First-principles data

Formula; Space group; Functional; Largest on-site spin moment [Bohr magnetons]
MoKBr6; R-3m; AM05; 0.837